gas-phase formation of NbClF₄ and AlCl₂F from NbF₅ and AlCl₃ via ligand exchange
functional: collision-limit rate theory on ωB97M-V//ωB97X-D3(BJ)
remark: not checked against measurements; no saddle was found, and the real rate may be far lower; the pair may be trapped as a complex
common logarithm of an upper bound on the high-pressure-limit reaction probability per collision at 100 °C: -0.4
common logarithm of an upper bound on the high-pressure-limit reaction probability per collision at 200 °C: -0.3
common logarithm of an upper bound on the high-pressure-limit reaction probability per collision at 300 °C: -0.2
common logarithm of an upper bound on the high-pressure-limit reaction probability per collision at 400 °C: -0.2

gas-phase ligand exchange Ti(N(CH3)2)2Cl2 + AlH3 → TiH(N(CH3)2)Cl2 + AlH2(N(CH3)2)
functional: collision-limit rate theory on ωB97M-V//ωB97X-D3(BJ)
remark: not checked against measurements; no saddle was found, and the real rate may be far lower; the pair may be trapped as a complex
common logarithm of an upper bound on the high-pressure-limit reaction probability per collision at 100 °C: -2.0
common logarithm of an upper bound on the high-pressure-limit reaction probability per collision at 200 °C: -1.3
common logarithm of an upper bound on the high-pressure-limit reaction probability per collision at 300 °C: -0.8
common logarithm of an upper bound on the high-pressure-limit reaction probability per collision at 400 °C: -0.5

the gas-phase ligand exchange Ga(CH3)3 + AlH(CH3)2 → GaH(CH3)2 + Al(CH3)3
functional: collision-limit rate theory on ωB97M-V//ωB97X-D3(BJ)
remark: not checked against measurements; no saddle was found, and the real rate may be far lower
common logarithm of an upper bound on the high-pressure-limit reaction probability per collision at 400 °C: -0.1

the gas-phase ligand exchange Hf(CH3O)4 + Al(CH3)3 → Hf(CH3O)3(CH3) + Al(CH3O)(CH3)2
functional: collision-limit rate theory on ωB97M-V//ωB97X-D3(BJ)
remark: not checked against measurements; no saddle was found, and the real rate may be far lower; one step's saddle wasn't found in DFT; the pair may be trapped as a complex
common logarithm of an upper bound on the high-pressure-limit reaction probability per collision at 100 °C: -2.3
common logarithm of an upper bound on the high-pressure-limit reaction probability per collision at 200 °C: -1.5
common logarithm of an upper bound on the high-pressure-limit reaction probability per collision at 300 °C: -1.0
common logarithm of an upper bound on the high-pressure-limit reaction probability per collision at 400 °C: -0.7

gas-phase protolysis CuCl + HN(CH3)2 → Cu(N(CH3)2) + HCl
functional: collision-limit rate theory on ωB97M-V//ωB97X-D3(BJ)
remark: this method missed its lab check on rates; no saddle was found, and the real rate may be far lower; the pair may be trapped as a complex
common logarithm of an upper bound on the high-pressure-limit reaction probability per collision at 100 °C: -21.5
common logarithm of an upper bound on the high-pressure-limit reaction probability per collision at 200 °C: -17.0
common logarithm of an upper bound on the high-pressure-limit reaction probability per collision at 300 °C: -14.0
common logarithm of an upper bound on the high-pressure-limit reaction probability per collision at 400 °C: -11.9

the gas-phase ligand exchange Ni(CH2CHCH2)Cp + AlH(CH3)2 → NiHCp + Al(CH2CHCH2)(CH3)2
functional: collision-limit rate theory on ωB97M-V//ωB97X-D3(BJ)
remark: not checked against measurements; no saddle was found, and the real rate may be far lower; needs a change of spin, so may be far slower
log10 of an upper bound on the reaction probability per collision (100 °C, triplet path, high-pressure limit): -8.8
log10 of an upper bound on the reaction probability per collision (200 °C, triplet path, high-pressure limit): -6.5
log10 of an upper bound on the reaction probability per collision (300 °C, triplet path, high-pressure limit): -5.0
log10 of an upper bound on the reaction probability per collision (400 °C, triplet path, high-pressure limit): -4.0

the gas-phase ligand exchange In(CH3)3 + Al(CH3)2Cl → In(CH3)2Cl + Al(CH3)3
functional: collision-limit rate theory on ωB97M-V//ωB97X-D3(BJ)
remark: not checked against measurements; no saddle was found, and the real rate may be far lower
common logarithm of an upper bound on the high-pressure-limit reaction probability per collision at 100 °C: -2.2
common logarithm of an upper bound on the high-pressure-limit reaction probability per collision at 200 °C: -1.8
common logarithm of an upper bound on the high-pressure-limit reaction probability per collision at 300 °C: -1.6
common logarithm of an upper bound on the high-pressure-limit reaction probability per collision at 400 °C: -1.5

gas-phase reaction Al(CH3CH(CH3)O)(CH3)2 + Si(OH)(CH3)(OSiH3)2 → Al(OSi(CH3)(OSiH3)2)(CH3)2 + CH3CH(CH3)OH, second reactant: a molecular model of a silanol beside a methyl; surface modeled: a low-k organosilicate
functional: ωB97M-V//ωB97X-D3(BJ)
remark: not checked against measurements; no saddle was found, and the real rate may be far lower; the pair has a much lower bound form, so the molecule may stay on the site instead
common logarithm of an upper bound on the high-pressure-limit reaction probability per collision at 400 °C: -0.1